DFT-r2SCAN gives NiCu3InBi in P3m1 a unit-cell parameter a of 4.123 Å, a lattice parameter c of 6.829 Å, a volumetric mass density of 9.469 g/cc and an average distance from each atom to its closest neighbor of 2.538 Å.
Experimentally, unstrained Nb3Au (A15, Pm-3n) has a = 5.203 Å (arc-melted, annealed 1 week at 1400 C). DFT-r2SCAN predicts that A15 Nb3Au (+3% (111) biaxial strain) has a unit-cell parameter a of 5.258 Å, a volumetric mass density of 10.90 g/cc, an average distance from each atom to its closest neighbor of 2.701 Å, a smallest first-neighbour distance of niobium of 2.630 Å, a longest center-to-vertex distance in the Nb coordination polyhedron of 3.357 Å and a (111) out-of-plane strain of -3.638 %.